Calculations on a neutral O vacancy in Ba2Fe2OS2F2 [I4/mmm] (36-atom cell) with DFT-r2SCAN yield a DOS within ~0.4 eV of E_F of 0.132 states/eV per atom, a degree of spin polarisation around E_F of -99.09 %, a total spin moment per cell of 30 Bohr magnetons and a maximum local spin moment of 3.396 Bohr magnetons.
Calculations on O_i^× in triclinic Ge3Sb2Se3Te3 [P1] (calculated in a cell of 33 atoms) with HLE17 yield a DOS within ~0.4 eV of E_F of 0.310 states/eV per atom.
Calculations on Sn substituting for Bi in CsKPb2Bi2 [Cm] (1 in 12) with DFT-HSE06 yield a DOS within ~0.4 eV of E_F of 0.135 states/eV per atom.
Calculations on monoclinic Mg5YAg6 [P2/m] with optB88-vdW yield a DOS within ~0.4 eV of E_F of 0.333 states/eV per atom.
With DFT (LDA), we obtain for triclinic Ba5As2 [P-1] a DOS within ~0.4 eV of E_F of 0.899 states/eV per atom.
Calculations on Br_Te in trigonal Pt2Bi3Te [P-3] (substituted fraction x = 1/6) with r²SCAN+SOC yield a DOS within ~0.4 eV of E_F of 0.432 states/eV per atom.
Calculations on tetragonal Pd5AuIn4 [P4/mmm] with DFT-PBEsol yield a DOS within ~0.4 eV of E_F of 0.338 states/eV per atom.
With DFT-HSE06, we obtain for CsHfTe2 [R3m] a DOS within ~0.4 eV of E_F of 0.407 states/eV per atom.
With r²SCAN+SOC, we obtain for orthorhombic TaTiNbMo5 [Fmm2] a DOS within ~0.4 eV of E_F of 0.730 states/eV per atom.
Calculations on Lu_Rh^× (next to 6 Lu and 3 Sn) in trigonal LuRhSn [P31m] (calculated in a cell of 27 atoms) with DFT-HSE06 yield a DOS within ~0.4 eV of E_F of 0.372 states/eV per atom.
Calculations on cubic LaPdSi [P213] with r²SCAN+SOC yield a DOS within ~0.4 eV of E_F of 0.507 states/eV per atom.
With DFT-r2SCAN, we obtain for B_As^× in orthorhombic Nb5B2As [Fmmm] (calculated in a cell of 32 atoms) a DOS within ~0.4 eV of E_F of 0.308 states/eV per atom.
With r²SCAN+SOC, we obtain for Se_P in tetragonal ordered CaNi2P0.5As1.5 [P-4m2] (substituted fraction x = 1/4) a DOS within ~0.4 eV of E_F of 0.555 states/eV per atom.
Calculations on Mg_In (8-fold site) in monoclinic La3Zn8In3 [C2/m] (substituted fraction x = 1/6) with r²SCAN+SOC yield a DOS within ~0.4 eV of E_F of 0.481 states/eV per atom.
Calculations on a neutral Te vacancy (site 3 of 3) in a sheet of Ta2Te3 (30-atom cell) with DFT-HSE06 yield a DOS within ~0.4 eV of E_F of 0.282 states/eV per atom.
Calculations on orthorhombic EuPt2Si2 [Fmmm] with HISS yield a DOS within ~0.4 eV of E_F of 0.357 states/eV per atom and a maximum local spin moment of 6.928 Bohr magnetons.
With HISS, we obtain for V_Ta^× in triclinic Hf3Ta2NbC6 [P-1] (calculated in a cell of 24 atoms) a DOS within ~0.4 eV of E_F of 0.149 states/eV per atom.
Calculations on V_In^× (next to 3 Ag, 3 Au and 6 In) in monoclinic Au5Ag4In3 [Cm] (calculated in a cell of 36 atoms) with r²SCAN+SOC (remark: doubtful: a label or description may not fit the structure that was computed) yield a DOS within ~0.4 eV of E_F of 0.274 states/eV per atom.
With MS1, we obtain for hexagonal BaMg6Ga4 [P-6m2] a DOS within ~0.4 eV of E_F of 0.322 states/eV per atom.
Calculations on tetragonal WMoCuAl5 [P4/mmm] with WC yield a DOS within ~0.4 eV of E_F of 0.190 states/eV per atom.
Calculations on V_Ir^× (site 3 of 3) in tetragonal ordered LaIr2As0.5P1.5 [P-4m2] (calculated in a cell of 30 atoms) with HSE12s yield a DOS within ~0.4 eV of E_F of 0.287 states/eV per atom.
Calculations on Pb substituting for Ge in YCu6Ge2 [P4/mmm] (1 in 8) with DFT-r2SCAN yield a DOS within ~0.4 eV of E_F of 0.314 states/eV per atom.
With DFT-PBEsol, we obtain for L12 TiCo3 [Pm-3m] a DOS within ~0.4 eV of E_F of 1.354 states/eV per atom, a degree of spin polarisation around E_F of -13.68 % and a maximum local spin moment of 0.265 Bohr magnetons.
Calculations on a neutral N interstitial in Ce5Fe2B6 [R-3m] (52-atom cell) with DFT-r2SCAN yield a DOS within ~0.4 eV of E_F of 0.935 states/eV per atom.
With DFT-HSE06, we obtain for tetragonal YZnGa5 [P4/mmm] a DOS within ~0.4 eV of E_F of 0.300 states/eV per atom.
Calculations on orthorhombic Ti5Al11 [Pmm2] with DFT-PBEsol yield a DOS within ~0.4 eV of E_F of 0.689 states/eV per atom.
With DFT (LDA), we obtain for a neutral Sc-on-Y antisite (site 3 of 4) in Y4ScSe7 [Cm] (36-atom cell) a DOS within ~0.4 eV of E_F of 0.272 states/eV per atom.
With r²SCAN-L, we obtain for orthorhombic Ti2NbRuAl4 [Pmmm] a DOS within ~0.4 eV of E_F of 0.643 states/eV per atom.
With DFT-r2SCAN, we obtain for Nb_Pt in moncheite (platinum ditelluride) (11.1% Nb substitution) a DOS within ~0.4 eV of E_F of 0.375 states/eV per atom.
With DFT-r2SCAN, we obtain for YGa2Sb [P4/mmm] a DOS within ~0.4 eV of E_F of 0.337 states/eV per atom.
With DFT-r2SCAN, we obtain for Cr substituting for Mo in V2MoAl [P42/mmc] (1 in 8) a DOS within ~0.4 eV of E_F of 1.149 states/eV per atom.
Calculations on orthorhombic lanthanum titanium trioxide with AM05+U yield a DOS within ~0.4 eV of E_F of 0.475 states/eV per atom.